- aqueous-phase acidic hydrolysis of the silicon–nitrogen bond by H3O⁺ in silicon nitride modeled as the SiF3-NH2 cluster, plus 3 explicit H2O, etchant conc. 1 M, proceeding associatively: ωB97M-V/C-PCM//B3LYP-D4 (remark: this method missed its lab check; probably too high, as the hydronium must stay beside the bond) Gibbs energy of the product complex relative to the separated reactants (25 °C) -54.6 kJ/mol
- oxygen vacancy in a TiN(001)/a-Al2O3/TiN(001) electrode stack, within the amorphous Al2O3 layer, d = 5.3 Å from the electrode's outermost plane, interface 2, 3 Al neighbours, 8.6×10¹³ cm^-2: HSE06 (remark: one site in one model; not checked against measurements) formation energy at the electrode's Fermi level (against O2 molecules) 5.75 eV, scavenging energy to move this site's O into the electrode (negative if favourable) (on an inner site of the electrode's N, which is pushed towards the interface or into it) 6.61 eV, scavenging energy to move this site's O into the electrode (negative if favourable) (in a vacancy of N that the electrode already has) 1.72 eV, energy to move this site's O to the nearer interface (negative if favourable) 1.50 eV
- substrate-free HfO2 film 8 cation layers thick, cut parallel to the (100) plane of the tetragonal P42/nmc crystal, indexing cell 3.6 Å × 3.6 Å × 5.2 Å, NH3 uptake of 1 per 37 Å² per side: one-shot HSE06 on r²SCAN+rVV10 orbitals and geometries (remark: this method missed its lab check; it may have no barrier to the lower form; sensitive to the arrangement of H; only metastable; the k-mesh can miss a band edge) ionisation energy (from the bulk band edge, mean of both faces) 6.99 eV
- [RuF4(H2O)2]²⁻ in aqueous solution, six-coordinate octahedral, total spin 0: B3LYP-D4/C-PCM with 12 explicit outer waters mean bond length from Ru to F 2.143 Å, mean bond length from Ru to water 2.162 Å, number of hydrogen bonds donated to the outer waters 4, number of hydrogen bonds accepted from the outer waters 12